Q: What does r²SCAN+rVV10 give for a gain peak (mostly the symmetric Ge-H stretch of GeH3 bonded to Ge) in the infrared difference spectrum (after less before, reacting groups only, field normal to the surface, 20 cm-1 line width) of the step GeH4(g) → GeH3* + H* (at neighbouring atoms of two dimers in one row (bare Si and bare Ge)) on bare silicon (001) surface with a 2×1 reconstruction (simulation cell of 2.4 nm²) (remark: the product may have lower forms)?
A: The harmonic normal-mode frequency is 2137 cm-1.

Q: What does PBEsol give for the band of the bend of OH bonded to Si (mixed with the Si-O stretch of OH bonded to Si; 2 modes per cell) at the reacting site before the step O-HfCl3* + NH3 → O-HfCl2(NH2)* + HCl (earlier: HfCl4 binds at O-H and loses Cl as HCl) on hydroxylated α-cristobalite SiO2(101) (single silanols, 4.9 OH/nm²) (simulation cell of 1.6 nm²) (remark: such values missed their lab check in r2SCAN+rVV10)?
A: The intensity-weighted band center in the harmonic approximation is 904 cm-1.